Computed values

compound; symmetry; system; theory; remark; result
amorphous In-Ga-Zn oxide (In:Ga:Zn = 2:3:1); -; "O atom (bonded to 2 In and 2 Zn; 3.31 Å from the defect) at an O vacancy holding one H (charge -1; as H on metal; the missing O was bonded to 1 In, 1 Ga and 2 Zn; nearest metals Zn at 1.8 Å, Zn at 1.9 Å, Ga at 2.1 Å, In at 2.4 Å and In at 3.4 Å)"; LAK on r2SCAN geometries; "such values missed their lab check; a learned potential made the glass; metals trap two of the electrons, and in HSE06 such forms are almost never as stable as charge +1"; ¹⁷O quadrupole coupling C_Q (eQV_zz/h) -1.63 MHz
the reaction AlH(CH3)Cl* → AlH(CH3)* + Cl* on Al/Cu-terminated η2-CuAl(001) (axes b < c < a); -; -; RPBE//rev-vdW-DF2; -; "barrier height from the adsorbed reactant to the transition state 0.44 eV; transition-state energy relative to the gas-phase reactant -0.94 eV"
wurtzite AlN; P63mc; Au on Al's site, charge +2, spin 1, about C3v symmetry, nucleus: N with 4 Al at 1.91 to 2.13 Å, 3.03 Å from the atom with the most spin; HSE06; -; "¹⁴N Fermi contact hyperfine constant 0.72 MHz; ¹⁴N dipolar HFCC A_dip (A∥ = A_iso + 2A_dip) 0.17 MHz; e²Qq/h (¹⁴N) 2.48 MHz; η_EFG 0.00; atomic spin population (Voronoi partitioning) 0.024 electrons; PAW-sphere s spin population of the atom 0.001 electrons"
gaseous W(CO)5(PMe3); -; name: pentacarbonyl(trimethylphosphine)tungsten; binary-encounter-Bethe (BEB) theory on Hartree-Fock orbitals with an ωB97M-V threshold; not checked against measurements; "total electron-impact ionization cross section at 8 eV 0.292 Å²; total electron-impact ionization cross section at 10 eV 1.63 Å²; total electron-impact ionization cross section at 12 eV 2.93 Å²; total electron-impact ionization cross section at 15 eV 4.90 Å²; total electron-impact ionization cross section at 20 eV 9.81 Å²; total electron-impact ionization cross section at 30 eV 19.1 Å²"
CH2CH2I adsorbate on Rh(111) precovered with acetylacetonate (acac) at an areal density of 1.9 nm⁻²; -; 1.57 nm² cell, acac: acetylacetonate; rev-vdW-DF2; an adsorbed state may be short-lived; "Bader net charge Q_ads 0.19 e; ΔΦ (after minus before adsorption) -0.19 eV; highest-frequency harmonic mode of the adsorbate 3057 cm⁻¹"
uncovered Ta(110) surface; -; reaction N2H4 → NHNH2* + H* (dissociative adsorption), 1.23 nm² surface cell; transition-state theory on rev-vdW-DF2//r2SCAN+rVV10; r2SCAN+rVV10 missed its lab check on barriers; "log10 k_ads→TS (k in s⁻¹) at 100 °C 10.2; log10 k_ads→TS (k in s⁻¹) at 200 °C 10.6; log10 k_ads→TS (k in s⁻¹) at 300 °C 10.9; log10 k_ads→TS (k in s⁻¹) at 400 °C 11.1"
an extra Pd atom in amorphous Ti38B25N37; -; relaxed from the largest voids, mean over sites; PBEsol on r2SCAN geometries; "not checked against measurements; a learned potential made the glass"; E_sol (ref. bulk Pd) 0.48 eV
Al-on-Si substitution at the tetragonal-MoSi2(110)/3C-SiC(111) coincidence interface, Si-terminated on the SiC side; -; areal solute density 1/0.71 nm⁻², commensurate 4:9 surface cells, θ = 0.1°, ε(SiC) = -2%, -2.3%; r2SCAN; "this method missed its lab check; an idealized interface, with no sites tried inside the SiC"; "change in ideal work of separation per segregant atom, Rice-Wang thermodynamic model, segregant on the MoSi2 fracture surface (negative if embrittling) -0.20 eV; solute-induced change in the work of separation per unit area, with the solute left on the MoSi2 fracture surface -0.05 J m⁻²"
Re; P63/mmc; interstitial F, most stable site, F next to 4 Re, F taken from F2 gas; r2SCAN; not checked against measurements; "energy of solution ΔE_sol (ZPE not included) 1.75 eV; ZPE-corrected solution energy 1.82 eV"
a single Al adatom on W(211); -; -; transition-state theory on PBEsol; "the same calculation in r2SCAN+rVV10 missed its lab check on barriers; the prefactor is assumed, and may be tenfold off"; "atomic exchange rate per path, adatom with surface atom, at 25 °C 2.6e-26 s⁻¹; atomic exchange rate per path, adatom with surface atom, at 100 °C 1.2e-18 s⁻¹; atomic exchange rate per path, adatom with surface atom, at 250 °C 7.2e-10 s⁻¹; atomic exchange rate per path, adatom with surface atom, at 400 °C 5.1e-05 s⁻¹"
hydroxylated monoclinic HfO2(001), with 7.6 bridging OH per nm²; -; "F atom (bonded to Mo; F-Mo 1.84 Å; one of 2 alike) of intact adsorbed MoF6, coverage 0.95 per nm²"; r2SCAN ΔSCF on r2SCAN+rVV10 geometries; "not checked against measurements; at best metastable, as a reacted form is lower"; F 1s CLS in the initial-state approximation, relative to F bonded to Mo in isolated MoF6 molecules -1.42 eV
3C-carborundum; F-43m; gold at the silicon position (Au(Si)), 3C polytype, charge -2, spin 1/2, about Cs symmetry, nucleus: C with 3 Si at 1.80 to 1.83 Å and 1 Au at 2.14 Å, 3.47 Å from the atom with the most spin, mean of 2 alike; HSE06; -; "isotropic ¹³C hyperfine coupling constant 7.73 MHz; ¹³C anisotropic hyperfine parameter b (A∥ = a + 2b) 8.24 MHz; atomic spin population (Voronoi partitioning) 0.086 electrons; PAW-sphere s spin population of the atom 0.003 electrons; p-projected spin magnetization within the atom's PAW sphere 0.045 electrons"